Calculated properties

Within PET-OMat-S (machine-learned potential), Ti₃NbCu₂ [P4/mmm, #123] is found to have a bulk modulus of 122 GPa.
Within SevenNet-0 (machine-learned potential), ordered TiTa₀.₅Nb₀.₅Bi [P2₁/m, #11] (superlattice, 2/2 stacking) is found to have a volume of 20 Å³ per atom.